Simulation summary

Ni4 Pt1 Zr1 (space group F$\bar{4}$3m), P = 2.5 GPa by PBEsol → volume per atom 12.4 Å3/atom
Ag1 Ga1 P2 S2 Se4 (space group C2) by r²SCAN+D3(BJ) → volume per atom 22.6 Å3/atom
KLu2FeSe6 (space group R-3) by HISS (remark: doubtful) → volume per atom 29.9 Å3/atom
As2 Ba4 Br1 H1 (space group R$\bar{3}$m) by r²SCAN+D4 → volume per atom 35.3 Å3/atom